Task: estimate the TPSS result for Cu$_6$SnSb (space group Fm$\bar{3}$m) (at the lattice parameters of Rh$_6$SnSb).
Answer: theoretical band gap 0.00 eV

Measurements on NaBr (cubic, Fm-3m) at ambient pressure find a density of 3.2 g/cm³ (298 K). Measurements on NaBr (rock salt, Fm-3m) at ambient pressure find a = 5.95 Å (X-ray diffraction).
Q: What does GGA-PBEsol give for rock salt sodium bromide (space group Fm$\bar{3}$m) (at p = 1.5 GPa)?
A: The lattice constant a is 5.811 Å, the density is 3.483 g/cm³, the mean distance to the nearest neighbour is 2.906 Å, the shortest distance from Na to its first shell of neighbours is 2.906 Å, the longest distance from Na to its first shell of neighbours is 2.906 Å and the change in volume is -5.820 %.